PET-MAD-S 1.6 (machine-learned potential) gives Y8RuIrSe6 (Immm) a transverse sound velocity v_t of the polycrystalline aggregate of 2.261 km/s and a Debye temperature from elastic wave velocities of 257.8 K. DFT-r2SCAN predicts that a neutral barium vacancy defect (Vac_Ba) (next to 2 Cu and 10 Ge) in CuBa2Ge3 (Fmmm, No. 69) (periodic cell with 24 atoms) has a mean radial displacement of the defect's first coordination shell (positive outward) of 0.036 Å and a max. displacement of host atoms of 0.121 Å. DFT (LDA) predicts that a neutral iodine vacancy defect (Vac_I) (site 3 of 3) in ordered MgBr0.5I1.5 (Pm, No. 6) (periodic cell with 24 atoms) has a total spin moment per cell of 0.952 Bohr magnetons and a highest spin magnetic moment among all atomic sites of 0.322 Bohr magnetons. DFT (LDA) gives a neutral arsenic vacancy defect (Vac_As) (4-fold site) in Mn2Cu2Ca3As4 (P-3m1, No. 164) (33-atom supercell, elemental reference states) (remark: doubtful: it includes the strain energy of another functional's geometry) a formation enthalpy of 4.1 eV.